First-principles data

* Al₅GaN₆ (Cm), neutral nitrogen vacancy defect (site 3 of 6), 36-atom cell: PBE total spin moment per cell 1 μB, largest local magnetic moment (spin contribution) 0.027 μB
* Cl₄LiNa₃ (Pm3̄m): rev-vdW-DF2 cell volume per atom 21.4 A^3/atom